DFT results

1. Ru2P2SeS (P21): DFT (PBEsol) configurational energy relative to the ordered P-1 structure containing 36% unlike pairs 3.589 meV atom⁻¹